{"compound": "Rb3Sr2NpO6", "space_group": "C2/m", "method": "r2SCAN+U", "volume [Å³/atom]": 19}
{"compound": "Ca2Ni16Zn", "space_group": "R3m", "method": "r2SCAN", "volume [Å³/atom]": 12}
{"compound": "CuScTe2", "space_group": "P-421m", "method": "r2SCAN+rVV10", "volume [Å³/atom]": 25}
{"compound": "Na2SrPbF6", "space_group": "R3", "method": "r2SCAN", "volume [Å³/atom]": 16}
{"compound": "La2SbO", "space_group": "P4/nmm", "method": "r2SCAN+rVV10", "volume [Å³/atom]": 26}
{"compound": "Rb3LuP2S8", "space_group": "P2_1", "method": "r2SCAN+rVV10", "volume [Å³/atom]": 26}
{"compound": "CaLaMg2Ge2", "space_group": "P-3m1", "method": "r2SCAN", "volume [Å³/atom]": 24}
{"compound": "Ti3Nb3Sb2", "space_group": "Pmm2", "method": "r2SCAN", "volume [Å³/atom]": 18}
{"compound": "IrInGa2", "space_group": "Cmcm", "method": "r2SCAN", "volume [Å³/atom]": 18}
{"compound": "YCu4Sn", "space_group": "F-43m", "method": "r2SCAN", "volume [Å³/atom]": 16}
{"compound": "Li2Fe(CO3)(PO4)", "space_group": "P-1", "method": "r2SCAN+U", "volume [Å³/atom]": 11}
{"compound": "Ba2Sb4SiS10", "space_group": "P42/mbc", "method": "r2SCAN+rVV10", "volume [Å³/atom]": 26}